Calculated properties

crystal	space group	system	method	remark	maximum zone-center phonon frequency (no LO-TO splitting) [cm⁻¹]
YTaGe	P4/nmm, tetragonal	-	PET-MAD-S 1.6 (machine-learned potential)	without LO-TO splitting	195
RbClF6	R-3m	-	PBEsol	without LO-TO splitting	608
Ir7In	Fm-3m, cubic	-	PBEsol	without LO-TO splitting	234
IrCoZnGa	F-43m	-	PBEsol	without LO-TO splitting	231
Ga2TeS	P4/mmm, tetragonal	-	PBEsol	without LO-TO splitting	192
K2ScTlI6	R3, rhombohedral	-	PET-MAD-S 1.6+D3(BJ) (machine-learned potential)	without LO-TO splitting	214
ZnHg2S3	Cc, monoclinic	-	SevenNet-0 (machine-learned potential)	without LO-TO splitting	275
ScPb2VO6	P4/mmm, tetragonal	-	PET-OMat-S (machine-learned potential)	without LO-TO splitting	705
Ag2AuSn	P4/mmm	-	MACE-MPA-0 (machine-learned potential)	without LO-TO splitting	120
In5GaN3Sb3	P3m1	-	MACE-MPA-0 (machine-learned potential)	without LO-TO splitting	606
Zr2Hf2C3N	R-3m, rhombohedral	-	SevenNet-l3i5 (machine-learned potential)	without LO-TO splitting	637
C2H4P4	Cc, monoclinic	-	HSE06+D3	without LO-TO splitting	3131
YScGaN3	Imm2, orthorhombic	-	PET-MAD-S 1.6+D3(BJ) (machine-learned potential)	without LO-TO splitting	599
Zr2InTe4	P2/m, monoclinic	-	MACE-MPA-0 (machine-learned potential)	without LO-TO splitting	214
MoCrIr6	P4/mmm	-	MACE-MPA-0 (machine-learned potential)	without LO-TO splitting	201
Au5PbGe	P4/mmm, tetragonal	-	PBEsol	without LO-TO splitting	173
Mg6OsS6O2	I4/mmm, tetragonal	-	PET-OMat-S (machine-learned potential)	without LO-TO splitting	559
HfPt2Se3Te3	P3m1, trigonal	-	rVV10	without LO-TO splitting	205
Ag2HgGeS2Se2	Fmm2, orthorhombic	-	MACE-MPA-0+D3(BJ) (machine-learned potential)	without LO-TO splitting	329
Zr3TaSb2As2	P-6m2, hexagonal	-	SevenNet-0 (machine-learned potential)	without LO-TO splitting	230
C6H6N2O2Te	P-1, triclinic	at p = 1.5 GPa	PET-OMat-S+D3(BJ) (machine-learned potential)	without LO-TO splitting	3322
Nb17O47	P2/m	-	MACE-MPA-0 (machine-learned potential)	without LO-TO splitting	839
Zn2Si2P3Sb	C2, monoclinic	-	PBEsol	without LO-TO splitting	470
TiMnSe8	P422, tetragonal	-	MACE-MPA-0 (machine-learned potential)	without LO-TO splitting	230
Ag5Cu3	P2/m, monoclinic	-	PET-OMAD-S (machine-learned potential)	without LO-TO splitting	221
CdZnSeTe	R3m, rhombohedral	-	PET-OMat-S+D3(BJ) (machine-learned potential)	without LO-TO splitting	184
ScCoC2	Amm2, orthorhombic	-	MACE-MPA-0 (machine-learned potential)	without LO-TO splitting	1210
Co4AgNiAl2	Cmmm, orthorhombic	-	EAM (force field)	without LO-TO splitting	329
BeAg2SiTe3S	P1, triclinic	-	MACE-MPA-0 (machine-learned potential)	without LO-TO splitting	452
Sc4BiSe3	I4/mmm, tetragonal	-	SevenNet-0 (machine-learned potential)	without LO-TO splitting	254
SrGeF6	R-3m	-	SOGGA	without LO-TO splitting	615
YTlSeTe	P-6m2, hexagonal	-	PBEsol	without LO-TO splitting	207